[DD-RSH-CAM] 2H-MoS₂ [P6₃/mmc], molybdenum-site lithium (remark: a lower state may be missing): zero phonon line (hole capture at charge -2) = 0.88 eV, relaxation energy (hole capture at charge -2) = 0.04 eV, emission peak if radiative (hole capture at charge -2) = 0.84 eV, emission width at 300 K (hole capture at charge -2) = 0.11 eV
[rev-vdW-DF2//r2SCAN+rVV10] bare W(110), reaction Hf(NMe2)4 → C8H23HfN4* + H* (by C-H scission; Hf(NMe2)4 = tetrakis(dimethylamido)hafnium) at a full inhibitor layer of methanesulfonic acid (bound by MeSO3H → CH3SO3* + ½ H2; 6.1 per nm²), less one molecule per cell,, 1.48 nm² cell (remark: not checked against measurements; a product has no bond to the surface, and might desorb; the inhibitors move aside, over an unknown barrier): reaction energy (from the separated reactants to the adsorbed products) = -0.11 eV
[r2SCAN meta-GGA] amorphous In-Ga-Zn oxide (In:Ga:Zn = 3:1:1), In atom (neighbours O at 2.06, 2.10, 2.11, 2.12 and 2.24 Å; nearest metal In at 3.19 Å; 2.28 Å from the defect) at an O vacancy (charge +1; the missing O was bonded to 4 In; nearest metals In at 2.2 Å, In at 2.2 Å, In at 2.3 Å, In at 2.3 Å and Ga at 3.8 Å) (remark: a learned potential made the glass; it may ionize in a larger cell; this form is never the stable one in HSE06): net s spin on the atom (in its PAW sphere) = 0.003 electrons, net p spin on the atom (in its PAW sphere) = 0.001 electrons, net d spin on the atom (in its PAW sphere) = 0.002 electrons
[B2GP-PLYP-D3(BJ)//ωB97X-D3(BJ)] unimolecular decomposition of AlH₃(CO)(g) to AlH₂(CO)(g) and H(g) (remark: not checked against measurements): bond dissociation energy at 0 K = 3.15 eV
[scalar-relativistic r2SCAN] an isolated pair of neutral B and Hf atoms, lowest electronic state found, spin-unrestricted: net number of unpaired spins (0.15 Å apart) = 3, net number of unpaired spins (0.2 Å apart) = 3, net number of unpaired spins (0.25 Å apart) = 3, net number of unpaired spins (0.3 Å apart) = 1, net number of unpaired spins (0.35 Å apart) = 1, net number of unpaired spins (0.4 Å apart) = 1
[rev-vdW-DF2] H₂O adsorbate on Ru(10-15) (remark: this method missed its lab check): adsorption energy (negative if bound) = -0.84 eV
[CCSD(T)//PBE0-D3(BJ)] the gas-phase reaction [Al(OH)3]2 → 2 Al(OH)3 (remark: not checked against measurements): dissociation enthalpy at 298 K = 243.5 kJ/mol
[scalar-relativistic Hartree-Fock] an isolated pair of neutral Mg and Co atoms, lowest electronic state found, relative to the separate atoms (remark: not checked against measurements): interaction energy (0.15 Å apart) = 10958.9 eV, interaction energy (0.2 Å apart) = 6250.8 eV, interaction energy (0.25 Å apart) = 3969.2 eV, interaction energy (0.3 Å apart) = 2646.9 eV, interaction energy (0.35 Å apart) = 1778.1 eV, interaction energy (0.4 Å apart) = 1230.7 eV